BiSbTe2Se, sheet by GGA-PBE (remark: doubtful) → E$_{vac}$ − E$_{VBM}$ 5.20 eV
Bi$_2$Se$_3$ (bismuth selenide), free-standing 2D crystal by GGA-PBE → E$_{vac}$ − E$_{VBM}$ 5.97 eV
tetragonal NaLaO$_2$ (sodium lanthanum oxide) (I4$_1$/amd, tetragonal), (001) slab, film thickness 8.5 Å by HSE06@PBE → E$_{vac}$ − E$_{VBM}$ 4.36 eV
Al3BN4, sheet by GGA-PBEsol → E$_{vac}$ − E$_{VBM}$ 5.44 eV
trigonal ordered In$_{0.5}$Ga$_{0.5}$As$_{0.5}$Sb$_{0.5}$ (P3m1, trigonal), (11$\bar{2}$0) slab, film thickness 6.5 Å by PW91 → E$_{vac}$ − E$_{VBM}$ 4.83 eV
zinc-blende CdSe, (110) slab, film thickness 8.6 Å by HSE06@PBE → E$_{vac}$ − E$_{VBM}$ 6.25 eV [experiment: CdSe (wurtzite, P63mc): ionisation energy 6.62 eV ((110) face, photothreshold)]
rhombohedral Hg$_2$AsI (R3m, rhombohedral), (11$\bar{2}$0) slab, film thickness 8.9 Å by LDA → E$_{vac}$ − E$_{VBM}$ 5.36 eV
TiCl$_3$ (titanium chloride), free-standing 2D crystal by RPBE → E$_{vac}$ − E$_{VBM}$ 5.13 eV
monoclinic PtPdSe$_4$ (platinum palladium selenide) (P2$_1$/c, monoclinic), (001) slab, film thickness 8.9 Å by GGA-PBE → E$_{vac}$ − E$_{VBM}$ 4.77 eV
ScCu2InO4 (C2/m), (010) surface, 6.5 Å film by GGA-PBEsol → E$_{vac}$ − E$_{VBM}$ 4.67 eV
rhombohedral AgLiCl$_2$ (silver lithium chloride) (R$\bar{3}$m, rhombohedral), (10$\bar{1}$0) slab, film thickness 6.5 Å by HSE06@PBE → E$_{vac}$ − E$_{VBM}$ 6.99 eV
SbPO4 (P21/m), sheet, 1 layer by PBE+D3(BJ) → E$_{vac}$ − E$_{VBM}$ 6.68 eV
beta-Ga$_2$O$_3$ (C2/m, monoclinic), (100) slab, film thickness 17.9 Å by GGA-PBE → E$_{vac}$ − E$_{VBM}$ 7.15 eV
orthorhombic Ta$_2$O$_5$ (tantalum oxide) (Cmmm, orthorhombic), (010) slab, film thickness 13.0 Å by WC → E$_{vac}$ − E$_{VBM}$ 5.67 eV
monoclinic ordered Ga$_{0.4}$Al$_{0.6}$P$_{0.8}$As$_{0.2}$ (Cm, monoclinic), (010) slab, film thickness 7.8 Å by r²SCAN → E$_{vac}$ − E$_{VBM}$ 5.79 eV
cubic KBH4 (F-43m), (001) surface, 10.0 Å film by LDA → E$_{vac}$ − E$_{VBM}$ 6.75 eV